1. bare TiN(100) surface, W(CO)6 adsorbed on a full inhibitor layer of aniline (bound by aniline → C6H6N* + ½ H2; 4.5 per nm²), less one molecule per cell,, supercell area of 1.78 nm²: r²SCAN+rVV10 (remark: not checked against measurements) E_ads of the molecule (negative = bound) -0.64 eV
2. amorphous Si3N4 film surface with NH2 and NH site densities of 4.3 and 4.3 nm⁻², respectively, bis(1-dimethylamino-2-propoxo)copper adsorbed, supercell area of 2.33 nm²: transition-state theory on HSE06-D3(BJ)//r²SCAN+rVV10 (remark: not checked against measurements; one patch of a glass that a learned potential made; the slab has a lower form) molecular desorption activation energy from the local Arrhenius slope at 250 °C 1.36 eV, log10 of the first-order rate constant for molecular desorption in s⁻¹ at 150 °C 2.4, log10 of the first-order rate constant for molecular desorption in s⁻¹ at 250 °C 5.5, log10 of the first-order rate constant for molecular desorption in s⁻¹ at 350 °C 7.6, log10 of the first-order rate constant for molecular desorption in s⁻¹ at 450 °C 9.1
3. clean (110) facet of W, reaction MoOCl4 → MoOCl3* + Cl* at a full inhibitor layer of butanethiol (bound by BuSH → C4H9S* + ½ H2; 6.1 per nm²), less one molecule per cell,, supercell area of 1.48 nm²: optB88-vdW//r²SCAN+rVV10 (remark: not checked against measurements; from a constrained structure, not a true saddle; other bonds change too; the inhibitors move aside, over an unknown barrier; the reference layer relaxed to a lower form) ETS − E(separated reactants) -3.36 eV, reaction barrier from the adsorbed state 0.24 eV
4. amorphous HfO2 with 6.7 OH per 100 Å² of surface, reaction O-[C3H9Si]* + GaCl3 → O-GaCl2* + [C3H9Si]Cl at a full inhibitor layer of (dimethylamino)trimethylsilane (bound by SiMe3(NMe2) + H* → SiC3H9* + C2H7N; 2.5 per nm²), less one molecule per cell,, supercell area of 1.19 nm²: r²SCAN+rVV10 (remark: one patch of a glass that a learned potential made) Bader charge of the reacting O atom at the transition state -1.39 e, Bader charge of the reacting Si atom at the transition state 2.90 e, Bader charge of the reacting Ga atom at the transition state 1.73 e, Bader charge of the reacting Cl atom at the transition state -0.65 e
5. bare Ir(111), reaction HfCl4 → HfCl3* + Cl* at a full inhibitor layer of (dimethylamino)trimethylsilane (bound by SiMe3(NMe2) → SiC5H14N* + ½ H2; 1.9 per nm²), less one molecule per cell,, 1.59 nm² cell: r²SCAN+rVV10 (remark: not checked against measurements) ETS − E(separated reactants) -2.08 eV, reaction barrier from the adsorbed state 0.49 eV, transition-state energy difference between the inhibited and uninhibited surfaces (inhibited − uninhibited, each at its best site) -0.30 eV, energy change of reaction from isolated reactants to adsorbed products -2.26 eV
6. Si(100)-(2×1) with one Si–NH2 and one Si–H per dimer and all Si–NH2 sites along the same edge of the row, (cyclopentadienyl)tris(dimethylamido)hafnium adsorbed, supercell area of 1.18 nm²: optB88-vdW//r²SCAN+rVV10 (remark: not checked against measurements) E_ads of the molecule (negative = bound) -0.92 eV
7. bare Pt(111), MoCl5 adsorbed on a full inhibitor layer of butanethiol (bound by BuSH → C4H9S* + ½ H2; 5.4 per nm²), less one molecule per cell,, 1.67 nm² cell, gas at 10 Pa: transition-state theory on r²SCAN+rVV10 (remark: not checked against measurements; the inhibitors move aside, over an unknown barrier; with estimated vibrations) log10 of the equilibrium site occupancy (fraction of sites) by the intact molecule at 400 °C, neglecting reactions -1.8
8. bare CoSi2(111), ending in a Si-Co-Si trilayer, reaction Ru(tmm)(CO)3 → Ru(tmm)(CO)2* + CO* (with further changes of bonds; Ru(tmm)(CO)3 = tricarbonyl(trimethylenemethane)ruthenium), 1.10 nm² cell, gas at 10 Pa: transition-state theory on rev-vdW-DF2//r²SCAN+rVV10 (remark: this method missed its lab check on sticking probabilities; a higher saddle may lie on the way; a lower path may exist; a lower, reacted state exists; other bonds change too) log10 kr (reverse reaction, kr in s⁻¹) at 250 °C 3.4
9. hydroxylated rutile SnO2(110), with 4.7 terminal OH and 4.7 bridging OH per nm², reaction O-H* + HfCl4 → O-HfCl3* + HCl, 1.29 nm² cell: rev-vdW-DF2//r²SCAN+rVV10 (remark: not checked against measurements; sensitive to the slab's thickness) energy change of reaction from isolated reactants to adsorbed products -0.86 eV, reaction energy including product desorption, relative to the separated reactants -0.49 eV, byproduct desorption energy, E_des 0.37 eV
10. amorphous Al2O3 with 7.2 OH per 100 Å² of surface, reaction O-H* + MoO2Cl2 → O-MoO2Cl* + HCl at a full inhibitor layer of (dimethylamino)dimethyl(octyl)silane (bound by SiMe2(nOct)(NMe2) + H* → SiC10H23* + C2H7N; 2.7 per nm²), less one molecule per cell,, supercell area of 1.11 nm²: optB88-vdW//r²SCAN+rVV10 (remark: not checked against measurements; one patch of a glass that a learned potential made; the slab has a lower form; the top may be a constrained point on the way into the layer) ETS − E(separated reactants) -0.42 eV
11. SiC (4H polytype, (0001) surface, one H bound to each top Si), reaction Si-H* + Mo(PhEt)2 → Si-Mo(PhEt)(PhEt·H)* (Mo(PhEt)2 = bis(ethylbenzene)molybdenum), supercell area of 0.98 nm²: rev-vdW-DF2//r²SCAN+rVV10 (remark: r2SCAN+rVV10 missed its lab check on barriers; a higher saddle may lie on the way; a lower path may exist; crowded by its periodic images; on the hexagonally stacked one of this polytype's two terraces; other bonds change too) reaction barrier from the adsorbed state 3.12 eV
12. bare TiC(100) surface, reaction RuCp2 → Ru(C5H5)* + C5H5* (RuCp2 = bis(cyclopentadienyl)ruthenium), supercell area of 1.21 nm²: RPBE//r²SCAN+rVV10 (remark: r2SCAN+rVV10 missed its lab check on barriers; a lower path may exist; a structure isn't fully relaxed; the path was followed in a higher electronic state) reaction barrier from the adsorbed state 2.71 eV, ETS − E(separated reactants) 2.99 eV
13. clean (0001) facet of Co, reaction Si(nPr)(OMe)3 → Si(nPr)(OMe)2* + OMe* (Si(nPr)(OMe)3 = trimethoxy(propyl)silane), 1.47 nm² surface unit cell, gas-phase pressure of 10 Pa: transition-state theory on optB88-vdW//r²SCAN+rVV10 (remark: r2SCAN+rVV10 missed its lab check on sticking probabilities; a higher saddle may lie on the way; a lower path may exist) log10[k(250 °C)/s⁻¹] for the adsorbed precursor state reacting 3.0
14. Si0.5Ge0.5(100)-(2×1), with one H on each dimer atom, bis(cyclopentadienyl)ruthenium adsorbed, 1.22 nm² cell: r²SCAN+rVV10 (remark: one random arrangement of the alloy) μ_cell(after adsorption) − μ_cell(before adsorption), positive for the positive end outward 0.18 e Å, shift in the adsorption energy due to zero-point vibrations 0.01 eV, harmonic-limit adsorption entropy at 250 °C, 1 bar -158 J/(mol K)
15. bare Ru(0001) versus hydroxylated monoclinic ZrO2(-111), with 4.5 bridging OH per nm², initial uptake of tris(acetylacetonato)ruthenium with no inhibitor, precursor at 10 Pa: transition-state theory on optB88-vdW//r²SCAN+rVV10 (no better than guessing on published processes) (remark: r2SCAN+rVV10 missed its lab check on sticking probabilities; first steps on ideal surfaces, not a film's selectivity; the limits are for a further step that takes 1 s or no time; this approach missed its lab check on selectivity; uptake on Ru(0001) may be too high; uptake on ZrO2 may be too high) lower bound on the base-10 logarithm of the uptake rate on Ru(0001) relative to ZrO2 at 150 °C 0.1, lower bound on the base-10 logarithm of the uptake rate on Ru(0001) relative to ZrO2 at 250 °C 1.2, lower bound on the base-10 logarithm of the uptake rate on Ru(0001) relative to ZrO2 at 350 °C 2.5, upper limit of log10(R_Ru(0001)/R_ZrO2) for uptake at 150 °C 1.6, upper limit of log10(R_Ru(0001)/R_ZrO2) for uptake at 250 °C 2.9, upper limit of log10(R_Ru(0001)/R_ZrO2) for uptake at 350 °C 3.7
16. methylated amorphous SiO2 (a model of SiOCH), with 2.8 Si-CH3 and 1.4 OH per nm², carrying the product of O-H* + Ru(EtCp)(NC4H4) → O-Ru(EtCp)* + pyrrole, H2 adsorbed, supercell area of 1.45 nm²: ωB97M-V//r²SCAN+rVV10 (remark: not checked against measurements; one patch of a glass that a learned potential made; the reference surface relaxed to a lower form; the slab may have a lower form) E_ads of the molecule (negative = bound) -0.59 eV
17. bare NiAl(110) surface, MoO2Cl2 adsorbed on a full inhibitor layer of butanethiol (bound by BuSH → C4H9S* + ½ H2; 6.5 per nm²), supercell area of 0.92 nm²: rev-vdW-DF2//r²SCAN+rVV10 (remark: not checked against measurements) E_ads of the molecule (negative = bound) -0.55 eV
18. clean (111) facet of Cu, HfCl4 adsorbed on a full inhibitor layer of thiophene (bound by thiophene → C4H3S* + ½ H2; 4.7 per nm²), supercell area of 1.48 nm²: optB88-vdW//r²SCAN+rVV10 (remark: not checked against measurements) E_ads of the molecule (negative = bound) -0.50 eV
19. bare TiN(100) versus amorphous SiO2 with 4.1 OH per nm², initial uptake of trihydrido(trimethylamine)aluminium with no inhibitor, precursor at 10 Pa: transition-state theory on rev-vdW-DF2//r²SCAN+rVV10 (no better than guessing on published processes) (remark: this method missed its lab check on sticking probabilities; first steps on ideal surfaces, not a film's selectivity; one patch of a glass that a learned potential made; the slab has a lower form; this approach missed its lab check on selectivity; uptake on TiN(100) may be too high) orders of magnitude in uptake-rate ratio, TiN(100) over SiO2, at 150 °C 0.0, orders of magnitude in uptake-rate ratio, TiN(100) over SiO2, at 250 °C -0.1
20. clean (0001) facet of Ru, reaction [C4H6O2]H* + RuO4 → [C4H6O2]ORuO2(OH)* at a full inhibitor layer of butanoic acid (bound by nPrCOOH → C4H7O2* + ½ H2; 6.3 per nm²), less one molecule per cell,, supercell area of 1.57 nm²: r²SCAN+rVV10 (remark: an unconfirmed saddle) Bader charge of the reacting C atom at the transition state -0.07 e, Bader charge of the reacting H atom at the transition state 0.47 e
21. OH-terminated disordered RuO2 layer on Ru(0001) at 3.8 OH/nm², modelling native ruthenium oxide, reaction Ru(chd)(CO)3 → Ru(chd)(CO)2* + CO* (Ru(chd)(CO)3 = tricarbonyl(1,3-cyclohexadiene)ruthenium), supercell area of 1.57 nm²: rev-vdW-DF2//r²SCAN+rVV10 (remark: not checked against measurements; its electronic state is in doubt; one patch of a glass that a learned potential made) energy change of reaction from isolated reactants to adsorbed products -0.59 eV
22. bare cubic TaN(100), distorted, reaction C4H10O3P* + H2O → BuPO3H2 + OH* at a full inhibitor layer of butylphosphonic acid (bound by BuPO3H2 → PC4H10O3* + ½ H2; 5.2 per nm²), 1.54 nm² cell: rev-vdW-DF2//r²SCAN+rVV10 (remark: r2SCAN+rVV10 missed its lab check on layers' densities and losses; other bonds change too; the ideal slab's distortion is peculiar to this cell; the reference surface relaxed to a lower form) energy change of reaction from isolated reactants to adsorbed products 0.14 eV
23. bare Mo(110), AlCl3 adsorbed on a full inhibitor layer of butanethiol (bound by BuSH → C4H9S* + ½ H2; 5.9 per nm²), 1.54 nm² cell, gas at 10 Pa: transition-state theory on optB88-vdW//r²SCAN+rVV10 (remark: not checked against measurements; with estimated vibrations) log10 of the equilibrium site occupancy (fraction of sites) by the intact molecule at 250 °C, neglecting reactions -7.5
24. hydroxylated wz-ZnO(0001) slab with a bridging OH surface density of 5.6 nm⁻², reaction MoF6 → MoF5* + F*, 1.08 nm² surface unit cell, gas-phase pressure of 10 Pa: transition-state theory on HSE06-D3(BJ)//r²SCAN+rVV10 (remark: r2SCAN+rVV10 missed its lab check on sticking probabilities; other bonds change too; the polar slab has an unscreened field) log10 kr (reverse reaction, kr in s⁻¹) at 250 °C 7.9
25. a-WO3 surface (4.1 OH nm⁻²) representing the native oxide of tungsten, reaction C5H13O2Si* + H2O → C5H14O3Si + H* at a full inhibitor layer of trimethoxy(propyl)silane (bound by Si(nPr)(OMe)3 + H* → SiC5H13O2* + CH4O; 2.0 per nm²), supercell area of 1.46 nm²: r²SCAN+rVV10 (remark: one patch of a glass that a learned potential made) Bader charge of the reacting Si atom at the transition state 3.23 e, Bader charge of the reacting H atom at the transition state 0.66 e
26. wurtzite CoO(0001) with 5.7 bridging OH per nm² (a model of cobalt's native oxide), reaction O-H* + HfCp(NMe2)3 → O-Hf(NMe2)3* + CpH (HfCp(NMe2)3 = (cyclopentadienyl)tris(dimethylamido)hafnium), 1.40 nm² cell: HSE06-D3(BJ)//r²SCAN+rVV10 (remark: not checked against measurements) energy change of reaction from isolated reactants to adsorbed products -1.87 eV, reaction energy including product desorption, relative to the separated reactants -1.40 eV, byproduct desorption energy, E_des 0.48 eV
27. amorphous TiO2 with 4.1 OH per nm², carrying the product of O-H* + Mo(PhEt)2 → O-Mo(PhEt)(PhEt·H)*, H2 adsorbed, 1.46 nm² cell: rev-vdW-DF2//r²SCAN+rVV10 (remark: not checked against measurements; one patch of a glass that a learned potential made; the precursor's own reaction is doubtful) E_ads of the molecule (negative = bound) -0.09 eV
28. amorphous MoO3, OH coverage 4.1 nm⁻² (native MoOx model), reaction C4H9S* + H2 → BuSH + H* at a full inhibitor layer of butanethiol (bound by BuSH + OH* → C4H9S* + H2O; 4.1 per nm²), supercell area of 1.46 nm²: optB88-vdW//r²SCAN+rVV10 (remark: r2SCAN+rVV10 missed its lab check on layers' densities and losses; one patch of a glass that a learned potential made) energy change of reaction from isolated reactants to adsorbed products 1.10 eV, reaction energy including product desorption, relative to the separated reactants 1.59 eV, byproduct desorption energy, E_des 0.49 eV